DFT results

- Zr3C2As2(0001) surface (R-3m): DFT (PBEsol) γ_surf 0.35 J m⁻²
- Ga5AlO9 (P-3), (0001) surface: r2SCAN+rVV10 γ_surf 1.45 J m⁻²
- ordered BeGe0.5Si0.5As2(114) surface (I-4): DFT (r2SCAN) (remark: may be polar) γ_surf 1.06 J m⁻²
- Li2Zn3SnS6 (P-421m), (001) surface: DFT (r2SCAN) γ_surf 0.51 J m⁻²
- cubic Rb2Se(110) surface: r2SCAN+rVV10 γ_surf 0.28 J m⁻²
- CsRbCd2Cl6 (Pmn21), (100) surface: r2SCAN+rVV10 γ_surf 0.33 J m⁻²
- SrBAsO5(11-20) surface (P3_1): DFT (r2SCAN) γ_surf 0.64 J m⁻²
- MgGaCrO4 (Imma), (211) surface: DFT (r2SCAN) γ_surf 1.74 J m⁻²
- Zr4N5(0001) surface (R-3m): DFT (r2SCAN) γ_surf 0.70 J m⁻²
- Au5Al6O12(100) surface (P2/m): DFT (r2SCAN) γ_surf 1.06 J m⁻²
- CeZr2N4(100) surface (Pnma): DFT (r2SCAN) γ_surf 1.41 J m⁻²
- CuNbS3(001) surface (Pnma): DFT (r2SCAN) γ_surf 0.06 J m⁻²
- Al2TiO5(31-4) surface (C2/c): DFT (r2SCAN) γ_surf 1.27 J m⁻²
- Mg2InNbN4 (I-42m), (213) surface: r2SCAN+rVV10 (remark: may be polar) γ_surf 2.35 J m⁻²
- Li3Zn4VS8(001) surface (P-4): DFT (r2SCAN) γ_surf 0.44 J m⁻²
- ScNi3(010) surface (Pmc2_1): DFT (r2SCAN) γ_surf 2.00 J m⁻²
- B3AsP2(10-11) surface (P3m1): r2SCAN+rVV10 (remark: may be polar) γ_surf 2.09 J m⁻²
- PbZrO3 (Pbam), (100) surface: DFT (r2SCAN) γ_surf 1.05 J m⁻²
- Ca7Mn8Si17O48(110) surface (P1): r2SCAN+U γ_surf 0.79 J m⁻²
- KAg3GaTa3O12(100) surface (P2_1/m): DFT (PBEsol) γ_surf 0.71 J m⁻²
- CsCuTe (R-3), (01-12) surface: DFT (r2SCAN) (remark: perhaps lowered by a distortion) γ_surf 0.18 J m⁻²
- HfTi2Si6(132) surface (Cmcm): DFT (r2SCAN) γ_surf 1.66 J m⁻²
- ordered TiRu2Sn0.5Ge0.5(111) surface (P4/mmm): DFT (r2SCAN) γ_surf 2.52 J m⁻²
- ordered Mg0.5Cd0.5Te(001) surface (P-4m2): DFT (r2SCAN) γ_surf 0.37 J m⁻²
- ZnGa5HfN7(110) surface (Cm): DFT (r2SCAN) (remark: may be polar) γ_surf 2.09 J m⁻²
- CoCu2In3 (Cmmm), (010) surface: DFT (r2SCAN) γ_surf 1.14 J m⁻²
- PbBiMn2AlO8(010) surface (Cm): r2SCAN+U+rVV10 γ_surf 1.43 J m⁻²
- Ta10C9 (C2/m), (112) surface: DFT (r2SCAN) γ_surf 2.90 J m⁻²
- half-Heusler LuPtSb (F-43m), (331) surface: DFT (r2SCAN) (remark: may be polar) γ_surf 1.44 J m⁻²
- MgWO4(010) surface (P-1): DFT (r2SCAN) γ_surf 0.50 J m⁻²
- Ba5Sn2O9(30-2) surface (C2): DFT (r2SCAN) (remark: may be polar) γ_surf 0.78 J m⁻²
- VO2(11-1) surface (P2_1/c): DFT (r2SCAN) γ_surf 0.66 J m⁻²